Bi₂Ba₃TeO₉ (P3̄c1) was studied in r2SCANh, where its ΔHf equals -2.08 eV per atom.